Computed values

formula & space group & system & theory & remark & small-strain shear modulus [GPa] \\
\hline
NiAl & #221 & shear plane (112), shear direction [11-1], remaining stresses zero & r2SCAN & - & 55 \\
NbN & #225 & shear plane (110), shear direction [001], remaining stresses zero & r2SCAN & in r2SCAN the structure is unstable, or nearly so, even before it's strained & 66 \\
GeTe & R3m & polar rhombohedral structure, in shear on (11-20) along [-1101], other stresses relaxed & r2SCAN & - & 38 \\
CrSi2 & P6222 & C40 structure, in shear on (11-21) along [1-100], other stresses relaxed & r2SCAN & - & 188 \\
Ni$_3$Al & #221 & L1₂ structure, shear on (111) along [1-10], all other stresses relaxed & PBEsol & - & 67 \\
SiC & F-43m & in shear on (001) along [110], other stresses relaxed & r2SCAN & - & 263 \\
ZrC & #225 & shear plane (001), shear direction [110], remaining stresses zero & r2SCAN & - & 164 \\
TiO$_2$ & #136 & rutile-type, [001] shear of (010) planes, otherwise stress-free & r2SCAN & - & 128 \\